DFT results

## (100)-oriented MgCu₂SiS₄ surface [#121], 13.4 Å film
DFT (PBEsol) results
electron affinity: 4.52 eV

## (010)-oriented Ga₅PAs₃Sb surface [#8], 6.0 Å film
DFT (PBEsol) results
electron affinity: 4.87 eV

## (112̄0)-oriented InAl₄N₂P₃ surface [#160], 5.5 Å film
hybrid DFT (HSE06) results
electron affinity: 4.26 eV

## (100)-oriented In₂AlPSb₂ surface [#119], 4.4 Å film
DFT (PBEsol) results
electron affinity: 3.99 eV